First-principles data

With DFT-PBEsol, we obtain for Mg₄La₂AuAg (No. 38) (remark: without LO-TO splitting) a maximum zone-center phonon frequency (no LO-TO splitting) of 247 cm^-1.
Calculations on a Ga-for-Al substitution in Nb₆PtAl (No. 200) (substituted fraction x = 1/4) with GAM yield a density of states N(E) averaged over approximately EF ± 0.4 eV of 1.220 states/eV per atom.
Calculations on neutral Zn on the Sc site (next to 4 Al, 1 Pd and 3 Zn) in Sc₄PdZnAl₂ (No. 166) (relative to the pure elements, supercell of 32 atoms) with DFT-PBEsol yield a defect formation energy of 0.8 eV.
With DFT-r2SCAN, we obtain for a (100) film of CoPt₂Ni (~9 Å slab cut parallel to {110} of the tetragonal parent structure, with Ru occupying the outermost Pt sites) a calculated Eg of 0.0 eV.